DFT results

| formula | space group | theory | remark | mixing enthalpy with respect to Pm-3m PdCu and Pm-3m HgCu [meV per atom] |
|---|---|---|---|---|
| trigonal Cu3HgPd2 | P-3m1, No. 164 | PBEsol | doubtful: the cell and its end members may not have kept one structure | -45.12 |